Task: estimate the DFT (r2SCAN) result for interstitial Ar in Ta2N [P-31m] (under 1 bar of Ar, if no compound forms) (remark: not checked against measurements; the lowest interstitial has a host atom off its site, which may take a high barrier to reach; in the undisturbed crystal it would dissolve less, bind to vacancies more strongly and perhaps move faster).
Answer: base-10 logarithm of the solid solubility of argon at 100 °C in atoms per matrix atom -167.1, base-10 logarithm of the solid solubility of argon at 400 °C in atoms per matrix atom -95.8 and base-10 logarithm of the solid solubility of argon at 800 °C in atoms per matrix atom -62.7

Task: estimate the RPBE on rescaled r2SCAN geometries result for the Ar interstitial in Mo3Si [Pm-3n] (Ar partial pressure 1 bar, compound phases not considered) (remark: not checked against measurements; the small cell strains the interstitial, raising its energy).
Answer: base-10 logarithm of the solid solubility of argon at 100 °C in atoms per matrix atom -190.7, base-10 logarithm of the solid solubility of argon at 400 °C in atoms per matrix atom -108.9 and base-10 logarithm of the solid solubility of argon at 800 °C in atoms per matrix atom -71.0